r2SCAN+rVV10 with HSE06 band edges gives Hf at the Ga position (Hf_Ga) in ordered Ga0.5Al0.5Sb in #115 (ordered alloy) (remark: such peaks were too low in GaN; this method missed its lab check on levels) an emission maximum assuming radiative hole capture by a center of charge 0 of 0.76 eV.